First-principles data

Na3Au5S4 in Ccc2, (100) surface by r2SCAN meta-GGA (remark: perhaps lowered by a distortion) -> surface energy 0.58 J/m2
BaPt5 in P6/mmm, (11-20) surface by r2SCAN meta-GGA -> surface energy 1.50 J/m2